amorphous Al2O3 with 7.2 OH per nm², O atom (bonded to W) of intact adsorbed WOCl4, coverage 0.90 per nm² by r2SCAN ΔSCF on r2SCAN+rVV10 geometries (remark: its lab check passed, but had no case like this; one small patch, and a learned potential made the glass; the surface is metastable, as it has a lower form; a bond of the surface opens) -> initial-state term of ΔE_B(O 1s) relative to the substrate line 1.76 eV
Cl substituting for one Ru atom at a depth of 2.1 Å in Al/Ru-terminated RuAl(110) by rev-vdW-DF2 (remark: this method missed its lab check on pure metals) -> incorporation energy of Cl in place of Ru (Cl supplied by gaseous HCl minus ½ H2, displaced atom going to crystalline Ru) 2.90 eV, energy of segregation from the corresponding site 4.2 Å deep to this site (negative if favorable) -0.27 eV
diffusion of subsurface O toward the Si-terminated C54-TiSi2(111) surface, axes a < b < c, the most weakly bound atom of an adsorbed layer of 4.4 O atoms/nm² (3 per cell), with the others left on the surface, from its most stable site up to 2.15 Å deep to that on the surface by RPBE on rescaled rev-vdW-DF2 geometries (remark: not checked against measurements; the clean surface is partly reconstructed; metastable, as a structure with a displaced host atom lies lower) -> overall classical barrier height (ZPE excluded) 0.13 eV
am-InGaZnO4, O atom (bonded to 2 In, 1 Ga and 1 Zn at 1.88 to 2.19 Å), defect-free, melt-quenched sample 2 by r²SCAN (remark: such values missed their lab check; a learned potential made the glass) -> C_Q (e²qQ/h) of ¹⁷O 2.47 MHz, EFG tensor asymmetry 0.45